crystal & symmetry & system & theory & remark & result & measured \\
\hline
Be7SiN6 & Pc & - & r²SCAN & - & ε_s 13 & - \\
BiTl2Na & Fm-3m & - & r2SCAN, from the optical spectrum & - & free-carrier plasma energy 1.71 eV & - \\
Cd4MgCa & F-43m & - & r²SCAN & - & total magnetic moment per atom 0.0 μ_B/atom & - \\
KLi2Sb & Pmmn & - & HSE & - & calculated energy band gap 1.5 eV & - \\
CsRb(N3)2 & R-3m & - & r²SCAN & - & mass per unit volume 2.45 g/cc; E_hull (compound itself excluded from the hull) 32 meV atom⁻¹; cohesion energy 3.93 eV atom⁻¹ & - \\
MgRhIr2 & Imm2 & - & r²SCAN & - & V/N 14 Å³/atom & - \\
BiLiSe2 & P3m1 & - & r²SCAN & without LO-TO splitting & top zone-centre optical mode 321 cm-1 & - \\
Sn20Cu3K4 & R3 & - & r2SCAN+rVV10 & - & mass per unit volume 5.36 g/cc; E_hull (compound itself excluded from the hull) 80 meV atom⁻¹; cohesion energy 3.22 eV atom⁻¹; DOS at E_F 0.32 per eV per atom & - \\
RaLiCl3 & Pm-3m & - & HSE & - & calculated energy band gap 6.0 eV & - \\
Sc3Y7Ge6 & P-62m & - & GGA-PBE & - & spin polarization of the current (negative for minority spin) 0.0 % & - \\
Hg2SnSe4 & Pc & - & HSE & - & total magnetic moment per atom 0.0 μ_B/atom & - \\
PtSnTe & Pca21 & - & r²SCAN & - & V/N 23 Å³/atom & - \\
TiAgF5 & Immm & - & r²SCAN & - & total magnetic moment per atom 0.0 μ_B/atom & - \\
MgGa2GeO6 & R3 & - & r²SCAN & - & electron band mass 0.31 m_e & - \\
Cd2PoSe & Pmn2_1 & - & r²SCAN & - & mass per unit volume 6.39 g/cc; E_hull (compound itself excluded from the hull) 20 meV atom⁻¹; cohesion energy 2.26 eV atom⁻¹; DOS at E_F 0.00 per eV per atom & - \\
monoclinic InSe & C2/m & - & HSE & - & calculated energy band gap 1.6 eV & InSe (phase not stated): band gap = 1.3 eV (300 K) \\
PbZr & Fm-3m & - & r2SCAN+rVV10 & - & total magnetic moment per atom 0.0 μ_B/atom & - \\
monoclinic NaSbS2 & C2/c & - & r2SCAN, of the electrons alone, at long wavelengths & - & real part of the refractive index 2.621; linear birefringence 0.583 & - \\
Ti2ScNaO6 & P2_1/m & - & HSE & - & total magnetic moment per atom 0.0 μ_B/atom & - \\
Sr2Mg & I4/mmm & - & GGA-PBE & - & total magnetic moment per atom 0.0 μ_B/atom & - \\
MgCa2PN & Ima2 & - & r²SCAN & - & mass per unit volume 2.67 g/cc; cohesion energy 3.94 eV atom⁻¹ & - \\
CeP2O7 & R-3 & non-spin-polarized & r²SCAN & - & bulk modulus 23 GPa & - \\
Pb2BaCl6 & P-62m & - & r2SCAN+rVV10 & - & V/N 26 Å³/atom & - \\
LiNaO & P6_3/mmc & - & vdW-DF3-opt2 & - & enthalpy of formation -1.6 eV atom⁻¹ & - \\
Ta2H7SiAs3O18 & Pc & - & r²SCAN & - & V/N 12 Å³/atom & - \\
Cu3Au-type Ni3Mn & - & - & r²SCAN & - & spin polarisation P of the electric current 56 %; smallest principal value of the plasma frequency tensor 5.90 eV; maximum directional plasma frequency ω_p,max 5.90 eV; product of bulk resistivity and electron mean free path 9.5 10⁻¹⁶ Ω m²; (ρλ)_min (best transport axis) 9.5 10⁻¹⁶ Ω m²; ρλ along the worst axis 9.5 10⁻¹⁶ Ω m² & - \\
Zn2GaSbN4 & Pna21 & - & r²SCAN & - & V/N 12 Å³/atom & - \\
Ca2Zn6Ge3 & P-62m & - & r²SCAN & - & enthalpy of formation -0.4 eV atom⁻¹ & - \\
La2RhIn8 & P4/mmm & - & r²SCAN & - & enthalpy of formation -0.6 eV atom⁻¹ & - \\
CrAgS2 & R3m & - & r²SCAN & - & conduction-band density of states effective mass 2.50 m_e; smallest principal value of the conduction-band effective mass tensor 0.62 m_e; electron effective mass in the heaviest direction 0.98 m_e; splitting between the lowest and next conduction bands at the conduction band minimum 0.64 eV; valence-band DOS effective mass 2.88 m_e; smallest principal effective mass of holes 1.51 m_e & - \\
Bi2CaLi4 & R-3m & - & Boltzmann transport at a constant relaxation time (r2SCAN's bands fitted to HSE06's, with spin-orbit coupling) & - & power factor S²σ at optimal electron doping at 600 K for a relaxation time of 10 fs 38.9 μW/(cm K²); best-axis power factor S²σ at optimal electron doping at 600 K for a relaxation time of 10 fs 59.3 μW/(cm K²); (S²σ)_max for hole doping (CRTA, τ = 10 fs, T = 600 K) 11.7 μW/(cm K²); p-type PF_max (best axis, 600 K, τ = 10 fs) 12.3 μW/(cm K²); undoped Seebeck coefficient at 600 K -7 uV/K; conductivity effective mass at an electron concentration of 10²⁰ cm⁻³ and 600 K 0.37 m_e & - \\
NiSi2P3 & I-4m2 & - & r²SCAN & - & mass per unit volume 3.33 g/cc; E_hull (compound itself excluded from the hull) 88 meV atom⁻¹; cohesion energy 4.26 eV atom⁻¹; DOS at E_F 0.24 per eV per atom & - \\